Compound & Space group & System & Theory & Mean transverse strain [%] \\
\hline
Ga$_{5}$P$_{3}$As$_{2}$ & R3m, No. 160 & uniaxially strained by -3% along [1$\bar{1}$00] & DFT-PBE & 0.687 \\